GeO (P21/m); AFQMC; cohesive energy: 4.450 eV/atom